## ordered Ga0.5Al0.5N (P3m1, No. 156), -1% isotropic strain within the (11-20) plane
PBEsol results
lattice constant a: 3.128 Å
lattice constant c: 5.045 Å
density: 4.806 g/cm³
mean distance to the nearest neighbour: 1.898 Å
shortest distance from N to its first shell of neighbours: 1.887 Å
longest distance from N to its first shell of neighbours: 1.948 Å

## Ti3CrMo2N6 (P-6)
r2SCAN results
density of states within about 0.4 eV of the Fermi level: 0.242 states/eV per atom
spin polarisation near the Fermi level: 41.27 %
largest spin moment on one atom: 1.507 μB

## Si5Ge7 (Cm, No. 8), at p = 3 GPa
PBEsol results
longest distance from Si to its first shell of neighbours: 2.389 Å
change in volume: -3.409 %

## PtRbCsI6 (F-43m, No. 216), -2.4% isotropic strain within the (111) plane
r2SCAN results
electron effective mass: 0.35 electron masses

## NbTaY3La3O14 (P1, No. 1)
revTPSS results
remark: doubtful
electron effective mass: 1.64 electron masses

## ordered Si0.5Ge0.125Sn0.375 (Cmm2, No. 35), +1.6% isotropic strain within the (001) plane
revTPSS results
density of states within about 0.2 eV of the Fermi level: 0.031 states/eV per atom
energy relative to the unstrained cell: 4.226 meV/atom
mean in-plane stress, positive in tension: 1.618 GPa

## TaHfC2 (P4/mmm, No. 123), lattice parameters set to TiTaC2 values
PBE results
mean distance to the nearest neighbour: 2.201 Å
mean distance from the Hf site to its 6 nearest neighbours: 2.207 Å

## MgGd2Ge2 (P4/mbm), +1.5% uniaxial strain along [001]
PBE results
mean transverse strain: -0.442 %

## FeZrSr2O6 (Fm-3m, No. 225), uniaxial [110] strain of -1.6%
MACE-MPA-0 (machine-learned potential) results
volume: 13 Å³ per atom

## η-Sn4Au (Ccce, No. 68), -0.75% isotropic strain within the (010) plane
LDA results
density of states within about 0.2 eV of the Fermi level: 0.448 states/eV per atom

## Eu2CrMnAs4 (Imm2)
PBE results
largest spin moment on one atom: 6.658 μB

## ordered ReSe0.25Te1.75 (P3m1, No. 156)
LDA results
volume: 24 Å³ per atom

## Ni2Co4Fe3Si3 (P-3m1, No. 164)
MACE-MPA-0 (machine-learned potential) results
lowest optical phonon at the zone centre (negative if imaginary): 73.63 cm⁻¹

## Ga4NAs3 (Cmmm), at 4 GPa
PBE results
lattice constant a: 7.481 Å
lattice constant b: 10.14 Å
lattice constant c: 3.473 Å
density: 6.526 g/cm³
mean distance to the nearest neighbour: 2.423 Å
shortest distance from Ga to its first shell of neighbours: 2.273 Å

## ZnSnCd2O4 (Pmm2, No. 25)
MACE-MPA-0 (machine-learned potential) results
formation energy: -1.3 eV per atom

## ordered Sn0.2Si0.8C (R3m, No. 160)
LDA results
hole mass (harmonic mean over directions): 0.616 m_e